DFT results

hafnium at the Σ9 (221)[1-10] symmetric tilt grain boundary in fcc copper, one solute atom per 0.77 nm² / r2SCAN meta-GGA (remark: not checked against measurements) / surface binding energy of the solute relative to a substitutional site in bulk Cu, negative for binding, for the site inherited from the cleaved boundary: 0.03 eV